First-principles data

[r2SCAN] K3EuSi2O7 (P63/mmc): electron band mass = 11.00 m0
[r2SCAN] Sc5TiCu4 (P4/mmm): N(E_F) = 0.73 per eV per atom
[r²SCAN+U] Bi2MoSbO8 (Cmmm): EFG tensor eigenvalue V_zz for Bi = -7.78 ×10²¹ V/m², Bi-site field-gradient asymmetry parameter = 0.77, unsigned quadrupole coupling constant (QCC) of Bi = 79.4 MHz, maximum bismuth nuclear quadrupole resonance (NQR) frequency = 12.6 MHz, EFG tensor eigenvalue V_zz for Mo = -20.8 ×10²¹ V/m², Mo-site field-gradient asymmetry parameter = 0.68
[r2SCAN] Ca2AuAs (Fm-3m): stiffness matrix element C11 = 128 GPa, stiffness matrix element C12 = 20.0 GPa, stiffness matrix element C44 = 23.7 GPa
[r²SCAN+U shifted to the HSE06 gap] NaLiMnCl6 (P312): calculated absorption onset relative to the band gap = 0.17 eV, direct absorption onset at α = 10 μm⁻¹ = 2.40 eV, direct optical absorption coefficient α at λ = 589 nm = 0.00 per μm, ideal solar cell efficiency for a 0.5 μm thick absorber with direct absorption only = 15.2 %
[r²SCAN+U] K2NaMnF6 (I4/mmm): stiffness matrix element C11 = 84.4 GPa, stiffness matrix element C12 = 43.6 GPa, stiffness matrix element C13 = 23.7 GPa, stiffness matrix element C33 = 95.7 GPa, stiffness matrix element C44 = 15.0 GPa, stiffness matrix element C66 = 29.0 GPa
[r2SCAN] ScMgCu4In2 (P4/mmm): first-neighbor distance r(Cu–In) = 2.74 Å, first-neighbor distance r(Mg–Cu) = 2.74 Å, first-neighbor distance r(Sc–Cu) = 2.75 Å
[r2SCAN] Sr2PtCu2 (Immm): nearest-neighbour spacing d(Cu–Cu) = 2.48 Å, first-neighbor distance r(Pt–Cu) = 2.65 Å, first-neighbor distance r(Sr–Pt) = 3.10 Å
[r²SCAN+rVV10 shifted to the HSE06 gap] Ba2SrThSe7 (Imm2): calculated absorption onset relative to the band gap = 0.68 eV, direct absorption onset at α = 10 μm⁻¹ = 2.93 eV, direct optical absorption coefficient α at λ = 589 nm = 0.46 per μm, ideal solar cell efficiency for a 0.5 μm thick absorber with direct absorption only = 13.1 %
[r2SCAN] RbVO(SO4)2 (P212121): conduction-band density-of-states effective mass = 11 m0, effective conduction band density of states (300 K) = 9e+20 per cm³, energy difference between the first and second conduction bands = 0.00 eV, valence-band hole effective mass = 18 m0, valence-band density-of-states effective mass = 10 m0, 300 K effective density of valence-band states N_V = 8.4e+20 per cm³
[r2SCAN] Zr3Cu2 (P4/mmm): Zr 4d PDOS at E_F (states/eV/Zr atom) = 0.77, Cu 3d PDOS at E_F (states/eV/Cu atom) = 0.098
[r2SCAN] Sc6MnSn2 (P-62m): wavelength of the dip in R(λ) = 400 nm, reflectivity at the dip wavelength = 37 %
[r2SCAN] ZrPt5Al (P4/mmm): avg. Im ε_inter for λ from 800 to 2500 nm = 12
[r²SCAN+rVV10] ordered K0.5Li0.5MgBr3 (C2/c): electron band mass = 0.40 m0
[r2SCAN] Ni2Cu (I4/mmm): ⟨q_Bader⟩(Ni) = -0.01 e, ⟨q_Bader⟩(Cu) = 0.01 e
[r2SCAN] PbAl2S4 (Cccm): bulk modulus (K) = 41.9 GPa